Calculated properties

Calculations on a neutral Nb vacancy in LiAg2NbSe4 (P-42m) (32-atom cell, from the pure elements) with HSE06 (remark: doubtful: it includes the strain energy of another functional's geometry) yield a formation energy of 5.7 eV.
With PBEsol, we obtain for a Hg atom occupying a Ga lattice site (site 2 of 3) in monoclinic GaAlO3 (gallium aluminum oxide) (Cm) (1 out of 9) a substitution energy of 5.1 eV.
With PBEsol, we obtain for an Al atom occupying a Ga lattice site in orthorhombic Ba2Pt5Ga4 intermetallic (Fmmm) (1 out of 12) a substitution energy of -0.3 eV.
Calculations on the (110) surface of tetragonal AuAg4Zn4 intermetallic (I4/mmm) (18.6 Å slab) with PBEsol yield a density of states within about 0.2 eV of the Fermi level of 0.297 states/eV per atom.